r2SCAN run on amorphous multicomponent oxide with In, Ga and Zn cations in a mole ratio of 3:2:1, O atom (bonded to 1 In and 2 Ga; 2.85 Å from the defect) at an O vacancy holding one H (charge -1; as H on metal; the missing O was bonded to 1 In and 2 Ga; nearest metals Ga at 1.8 Å, In at 2.4 Å, Ga at 2.8 Å, In at 3.4 Å and Ga at 3.5 Å) (remark: not checked against measurements; a learned potential made the glass; it may ionize in a larger cell; metals trap two of the electrons, and in HSE06 such forms are almost never as stable as charge +1; without the cell's charged background, about 0.2 eV higher per unit of positive charge; with the core hole its sign may differ) finished: O 1s binding energy shift in the initial-state approximation, relative to the O mean in the pristine film = 0.12 eV, change in the atom's initial-state O 1s binding energy on introducing the defect = -0.14 eV
r2SCAN run on amorphous In-Ga-Zn oxide (In:Ga:Zn = 4:1:1), O atom (bonded to 4 In; 3.81 Å from the defect) (the higher in shift of 2 such) at an O vacancy holding one H (charge -1; as H on metal; the missing O was bonded to 1 In and 2 Ga; nearest metals Ga at 1.6 Å, In at 1.7 Å, Ga at 2.1 Å, In at 3.5 Å and In at 3.6 Å) (remark: not checked against measurements; a learned potential made the glass; it may ionize in a larger cell; metals trap two of the electrons, and in HSE06 such forms are almost never as stable as charge +1; without the cell's charged background, about 0.2 eV higher per unit of positive charge; with the core hole its sign may differ) finished: O 1s binding energy shift in the initial-state approximation, relative to the O mean in the pristine film = 0.32 eV, change in the atom's initial-state O 1s binding energy on introducing the defect = -0.12 eV